DFT results

Formula	Case	Method	Remark	Segregation energy relative to a substitutional site in bulk CuAl2 (negative = favorable segregation) [eV]
Cl at a Cu site of the [001] Σ5 (310) symmetric tilt grain boundary in θ-CuAl2	solute replacing Cu at the GB plane, 0.91 nm² of boundary per solute atom	DFT-r2SCAN	not checked against measurements; the solute relaxes over 1 Å off that site	-0.33